| formula | symmetry | case | theory | result |
|---|---|---|---|---|
| Ir-Ag-Cu compound IrAgCu$_2$ | Pmm2 | on the lattice of CoAgCu2 | PBEsol | mean nearest-neighbour distance 2.560 Å; average nearest-neighbor distance at the 12-coordinate Ir site 2.601 Å |
| Ru4GeSi3 | R3 | +1.5% biaxial strain in the (0001) plane, other dimensions held | PBEsol | mean nearest-neighbour distance 2.410 Å; shortest Si–X distance (X in the first shell) 2.405 Å; maximum distance from Si to its first-shell neighbors 2.990 Å |
| trigonal Te | P3121 | -1.5% biaxial strain in the (10-10) plane, other dimensions held | PBE+D3(BJ) | mean nearest-neighbour distance 2.907 Å; shortest Te–X distance (X in the first shell) 2.906 Å; maximum distance from Te to its first-shell neighbors 2.908 Å |
| BeTeO4 | I-4 | +5.4% shear strain between [100] and [001] | r2SCAN | mean nearest-neighbour distance 1.654 Å; shortest Te–X distance (X in the first shell) 1.815 Å; maximum distance from Te to its first-shell neighbors 1.817 Å |
| CrPt$_2$CoO$_4$ (chromium platinum cobalt oxide) | P$\bar{1}$ | +2.4% biaxial strain in the (010) plane, other dimensions held | PBEsol | mean nearest-neighbour distance 1.965 Å; shortest Co–X distance (X in the first shell) 1.936 Å; maximum distance from Co to its first-shell neighbors 1.938 Å |
| SnSb$_2$Te$_4$ | - | two-dimensional crystal, +6% uniaxial strain in its plane, at right angles to a shortest lattice vector | PBEsol | mean nearest-neighbour distance 3.046 Å; thickness between the outermost atoms 10.76 Å; shortest Te–X distance (X in the first shell) 2.983 Å; maximum distance from Te to its first-shell neighbors 3.185 Å; in-plane strain perpendicular to the loading direction -1.233 % |
| RbSn₂AsBr₂ | P6̄m2 | strained +2.25% in shear between [11̄00] and [112̄0] | PBEsol | mean nearest-neighbour distance 3.100 Å; shortest As–X distance (X in the first shell) 2.932 Å; maximum distance from As to its first-shell neighbors 2.957 Å |
| Ge$_8$SiC | Imm2 | +2.25% shear strain between [100] and [010] | PBE | mean nearest-neighbour distance 2.360 Å; shortest C–X distance (X in the first shell) 2.205 Å; maximum distance from C to its first-shell neighbors 2.205 Å |
| Cs2PbSnI6 | Pmc21 | +1.5% biaxial strain in the (001) plane, other dimensions held | LDA | mean nearest-neighbour distance 3.248 Å; shortest Pb–X distance (X in the first shell) 3.062 Å; maximum distance from Pb to its first-shell neighbors 3.328 Å |
| RbO3Cl | R3m | on the lattice of RbO3Br | PBE | mean nearest-neighbour distance 1.834 Å; average nearest-neighbor distance at the 3-coordinate Cl site 1.511 Å |
| TlSrWNbO6 | F-43m | on the lattice of KSrWNbO6 | r2SCAN | mean nearest-neighbour distance 2.144 Å; average nearest-neighbor distance at the 12-coordinate Tl site 2.821 Å |
| HFeO$_2$ | Pmn2$_1$ | +2.25% shear strain between [100] and [001] | LDA | mean nearest-neighbour distance 1.367 Å; shortest Fe–X distance (X in the first shell) 1.888 Å; maximum distance from Fe to its first-shell neighbors 1.903 Å |
| Ti$_3$CoPd$_2$Ge$_3$ (titanium cobalt palladium germanide) | Amm2 | +0.75% shear strain between [010] and [001] | PBE | mean nearest-neighbour distance 2.494 Å; shortest Ti–X distance (X in the first shell) 2.640 Å; maximum distance from Ti to its first-shell neighbors 3.072 Å |
| InSbSeTe$_2$ | Cm | on the lattice of BiSbSeTe2 | PBE+D3(BJ) | mean nearest-neighbour distance 2.874 Å; average nearest-neighbor distance at the 6-coordinate In site 2.985 Å |
| BaCaCd$_2$O$_4$ (barium calcium cadmium oxide) | P4/mmm | on the lattice of SrCaCd2O4 | PBE | mean nearest-neighbour distance 2.317 Å; average nearest-neighbor distance at the 8-coordinate Ba site 2.823 Å |
| C15 NaAu$_2$ | - | -1.5% biaxial strain in the (001) plane, other dimensions held | PBE | mean nearest-neighbour distance 2.926 Å; shortest Na–X distance (X in the first shell) 3.247 Å; maximum distance from Na to its first-shell neighbors 3.404 Å |
| molybdenum diphosphide | C2/m | +3.38% shear strain between [010] and [001] | PBE | mean nearest-neighbour distance 2.397 Å; shortest Mo–X distance (X in the first shell) 2.468 Å; maximum distance from Mo to its first-shell neighbors 3.167 Å |
| titanium monosulfide | R$\bar{3}$m | on the lattice of MnS | PBEsol | mean nearest-neighbour distance 2.517 Å; average nearest-neighbor distance at the 6-coordinate Ti site 2.517 Å |
| CaNS3 | R-3 | on the lattice of CaNSe3 | PBE+D3(BJ) | mean nearest-neighbour distance 1.960 Å; mean first-shell distance ⟨R⟩ for the S site 1.734 Å |
| molybdenum disulfide | - | two-dimensional crystal, +0.8% uniaxial strain in its plane, at right angles to a shortest lattice vector | PBEsol | mean nearest-neighbour distance 2.391 Å; thickness between the outermost atoms 3.111 Å; shortest Mo–X distance (X in the first shell) 2.391 Å; maximum distance from Mo to its first-shell neighbors 2.397 Å; in-plane strain perpendicular to the loading direction -0.180 % |
| Mo2SSe3 | P3m1 | +1.5% biaxial strain in the (0001) plane, other dimensions held | PBE+D3(BJ) | mean nearest-neighbour distance 2.497 Å; shortest Mo–X distance (X in the first shell) 2.425 Å; maximum distance from Mo to its first-shell neighbors 2.541 Å |
| Sc2AlN3 | Immm | +6.75% shear strain between [001] and [100] | PBEsol | mean nearest-neighbour distance 2.047 Å; shortest Sc–X distance (X in the first shell) 2.098 Å; maximum distance from Sc to its first-shell neighbors 2.290 Å |
| ZrNCl | - | sheet, -0.75% uniaxial strain in its plane, at right angles to a shortest lattice vector | r2SCAN | mean nearest-neighbour distance 2.333 Å; thickness between the outermost atoms 6.243 Å; shortest Zr–X distance (X in the first shell) 2.127 Å; maximum distance from Zr to its first-shell neighbors 2.173 Å; in-plane strain perpendicular to the loading direction 0.319 % |
| Al$_3$NP$_2$ | P3m1 | on the lattice of Ga3NP2 | PBEsol | mean nearest-neighbour distance 2.139 Å; mean first-shell distance ⟨R⟩ for the Al site 2.216 Å |